With PBE, we obtain for UHf₂Mo₂ (R3̄m) a formation enthalpy of 0.10 eV per atom. With r²SCAN+U, we obtain for KCrCl3 (C2/c) a formation enthalpy of -1.72 eV per atom. When KCrCl3 (phase not stated) is measured, the formation enthalpy is -203.7 kcal/mol, or -1.767 eV/atom. Calculations on CaPdH2 (P4/mmm) with PBE yield a formation enthalpy of -0.56 eV per atom. With r2SCAN, we obtain for Rb₂K₄S₃ (Ama2) a formation enthalpy of -1.24 eV per atom. With r²SCAN+rVV10, we obtain for Cs₂LiGaF₆ (P3̄m1) a formation enthalpy of -3.13 eV per atom. Calculations on potassium carbonate (K₂CO₃) (Pmmn) with r2SCAN yield a formation enthalpy of -1.89 eV per atom. Experiment gives K2CO3 (P21/c) a formation enthalpy of -1151 kJ/mol, or -1.9882 eV/atom (298 K). Calculations on V₃Ni₅B₁₂ (Pm) with r2SCAN yield a formation enthalpy of -0.43 eV per atom. With r²SCAN+rVV10, we obtain for sodium triborate (NaB₃O₅) (P2₁/c) a formation enthalpy of -2.55 eV per atom. Experiment gives Na2B6O10 (phase not stated) a formation enthalpy of -4580.6 kJ/mol. Calculations on NaCrMo₃N₅ (R3m) with r2SCAN yield a formation enthalpy of -0.63 eV per atom. Calculations on Ag₂Fe₃O₂F₇ (Ima2) with r²SCAN+U yield a formation enthalpy of -1.95 eV per atom. With r²SCAN+U, we obtain for Fe₂GeO₄F (C2/c) a formation enthalpy of -1.85 eV per atom. Calculations on GaTeBr (Pnnm) with PBE yield a formation enthalpy of -0.60 eV per atom. With r2SCAN, we obtain for Li₂Mn₃Sb₂O₁₂ (R3̄) a formation enthalpy of -1.83 eV per atom. With r2SCAN, we obtain for Ca2Zr3O8 (Pm) a formation enthalpy of -3.58 eV per atom. With r²SCAN+rVV10, we obtain for RbHfO₂F (Pmma) a formation enthalpy of -3.45 eV per atom. With PBE, we obtain for KCuMn₃S₄ (Cmme) a formation enthalpy of -0.73 eV per atom.